Simulation summary

1. baddeleyite-type HfO2, point defect In_Hf, charge 0, spin 1/2, about C1 symmetry, nucleus: Hf with 7 O at 2.05 to 2.25 Å, 2.11 Å from the atom with the most spin: HSE (remark: a lower, rearranged state exists; the isotropic part lacks core polarization) smallest-magnitude principal value of the ¹⁷⁷Hf hyperfine tensor -15.0 MHz, hafnium-177 hyperfine interaction tensor eigenvalue with the middle absolute value -15.5 MHz, ¹⁷⁷Hf HFC principal value Aii (greatest in magnitude) -17.2 MHz